Task: estimate the r2SCAN result for an ordered alloy with Se on 1 of 16 Si sites in Si [Fd-3m] (neutral Si15Se cell of symmetry R3m, in shear on (111) along [11-2], other stresses relaxed) (remark: the cell distorts with no load, and only one orientation of that was followed; a metastable form, as the cell has a lower one with no load).
Answer: length of the most stretched Si–Se bond at 0% shear strain 2.474 Å, length of the most stretched Si–Se bond at 1.4% shear strain 2.447 Å, length of the most stretched Si–Se bond at 3.5% shear strain 2.431 Å, length of the most stretched Si–Se bond at 7% shear strain 2.416 Å, length of the most stretched Si–Se bond at 8.8% shear strain 2.413 Å and length of the most stretched Si–Se bond at 10.5% shear strain 2.411 Å